Calculated properties

Compound  System  Theory  Remark  Result
H3PO4-promoted hydrolytic cleavage of the Si–N bond of Si(OSiH3)2(NH2)-NHSiH3 (a cluster representing silicon oxynitride) in water  3 additional explicit water molecules, 1 M etchant, associative mechanism  ωB97M-V/C-PCM//B3LYP-D4  this method missed its lab check; the change with temperature is unreliable; probably overstates the barrier, as another protonated group would leave first; ωB97M-V's Si-N barriers are far below those from measured etch rates  log10 of the Eyring rate constant per bond (s⁻¹) at 80 °C and 1 M etchant 5.0; log10 of the Eyring rate constant per bond (s⁻¹) at 160 °C and 1 M etchant 4.9
aqueous cleavage of the Sn-O bond of Sn(CH3)(OH)2-OSn(OH)2CH3 (a cluster model of a tin-oxo resist) by OH⁻  explicit solvation by 3 extra waters, 1 molar etchant, hydrolytic mechanism  r²SCAN-D4/SMD//B3LYP-D4  this method missed its lab check; the change with temperature is unreliable; rough, as its top isn't a saddle; the metal has fewer neighbors than in many solids, so may react far more easily than its film; the metal may hold too few waters; ωB97M-V's barriers on metals are below measured ones; forms with a further bridge, which can be much lower, were left out  log10 of the Eyring rate constant per bond (s⁻¹) at 80 °C and 1 M etchant 8.0
hydrolytic cleavage of the Si–H bond in Si(OH)2F-H in liquid water  associative pathway in pure water, 3 extra explicit H2O  LC-ωPBE-D3(BJ)/SMD//B3LYP-D4  this method missed its lab check; the change with temperature is unreliable  log10 k (Eyring, per bond, k in s⁻¹, 80 °C, pure water) -1.2; log10 k (Eyring, per bond, k in s⁻¹, 160 °C, pure water) -0.2
the aqueous cleavage of the Si-N bond of Si(OSiH3)(NH2)2-NHSiH3 (a cluster model of silicon oxynitride) by water (helped by H3PO4)  3 further explicit waters, etchant at 1 mol/L, associative path  PBE0-D3(BJ)/SMD//B3LYP-D4  this method missed its lab check; the change with temperature is unreliable; probably overstates the barrier, as another protonated group would leave first; ωB97M-V's Si-N barriers are far below those from measured etch rates  log10 of the Eyring rate constant per bond (s⁻¹) at 80 °C and 1 M etchant 0.1; log10 of the Eyring rate constant per bond (s⁻¹) at 160 °C and 1 M etchant 2.7
neutral Si–O bond hydrolysis in Si(OH)2F–OSi(OH)3 (SiO2 cluster model) in water  associative pathway in pure water, 3 extra explicit H2O  DLPNO-CCSD(T)/CBS//B3LYP-D4 plus ωB97M-V/SMD solvation  this method missed its lab check; the change with temperature is unreliable  log10 k (Eyring, per bond, k in s⁻¹, 80 °C, pure water) 2.0; log10 k (Eyring, per bond, k in s⁻¹, 160 °C, pure water) 2.0
Si(OH)2F-NHSiH3 + H3PO4 reaction in water (Si–N bond breaking, silicon nitride cluster model)  3 additional explicit water molecules, 1 M etchant, associative mechanism  PBE0-D3(BJ)/SMD//B3LYP-D4  this method missed its lab check; the change with temperature is unreliable; ωB97M-V's Si-N barriers are far below those from measured etch rates  log10 of the Eyring rate constant per bond (s⁻¹) at 80 °C and 1 M etchant 6.7; log10 of the Eyring rate constant per bond (s⁻¹) at 160 °C and 1 M etchant 5.8
Ge–H bond oxidation in GeH(GeH3)2-H (Ge cluster model) by aqueous HO2⁻  no further explicit waters, etchant at 1 mol/L, one-step oxidation  LC-ωPBE-D3(BJ)/SMD//B3LYP-D4  this method missed its lab check; the change with temperature is unreliable; B3LYP-D4 and ωB97M-V disagree, so the saddle may be misplaced; with so few waters the separated reactants lie too high, so the etchant seems too reactive; ωB97M-V's barriers for Ge and SiGe are far above those from measured etch rates  log10 of the Eyring rate constant per bond (s⁻¹) at 80 °C and 1 M etchant -8.0
the aqueous cleavage of the Si-O bond of Si(CH3)3-OSi(OH)3 (a cluster model of a silylated oxide or low-k film) by H3PO4 with H3O⁺  3 further explicit waters, etchant at 1 mol/L, its parts already together, direct path with no adduct  PBE0-D3(BJ)/SMD//B3LYP-D4  this method missed its lab check; the change with temperature is unreliable  common logarithm of the transition-state theory (TST) rate per bond per second with 1 molar pre-associated etchant at 80 °C -3.5; common logarithm of the transition-state theory (TST) rate per bond per second with 1 molar pre-associated etchant at 160 °C -2.3
breaking of the germanium–germanium bond in Ge(GeH3)(OH)2-GeH3 (a molecular model of germanium) by the OH⁻ anion with the N(CH3)4⁺ cation in water  reactants plus 3 explicit H2O, preformed etchant complex conc. 1 M, associative mechanism  LC-ωPBE-D3(BJ)/SMD//B3LYP-D4  this method missed its lab check; the change with temperature is unreliable; ωB97M-V's barriers for Ge and SiGe are far above those from measured etch rates  common logarithm of the transition-state theory (TST) rate per bond per second with 1 molar pre-associated etchant at 80 °C 0.6
Si-O scission by HO2⁻(aq) (no O-O scission in the anion, SiO2 modeled as the cluster Si(OH)2F-OSiH3)  3 additional explicit water molecules, 1 M etchant, associative mechanism  ωB97M-V/C-PCM//B3LYP-D4  this method missed its lab check; the change with temperature is unreliable  log10 of the Eyring rate constant per bond (s⁻¹) at 80 °C and 1 M etchant 3.2
aqueous-phase Si–H scission of Si(OH)F2-H by the OH⁻ ion  3 additional explicit water molecules, 1 M etchant, associative mechanism  ωB97M-V/C-PCM//B3LYP-D4  this method missed its lab check; the change with temperature is unreliable  log10 of the Eyring rate constant per bond (s⁻¹) at 80 °C and 1 M etchant 1.9
aqueous cleavage of the Si-O bond of Si(OH)2-O in the ring Si(OH)2O(Si(OH)2O)3 (a cluster model of SiO2) by acid hydrolysis with H3O⁺  3 additional explicit water molecules, 1 M etchant, associative mechanism  r²SCAN-D4/SMD//B3LYP-D4  this method missed its lab check; the change with temperature is unreliable; probably too high, as the hydronium must stay beside the bond  log10 of the Eyring rate constant per bond (s⁻¹) at 80 °C and 1 M etchant -0.9; log10 of the Eyring rate constant per bond (s⁻¹) at 160 °C and 1 M etchant -0.4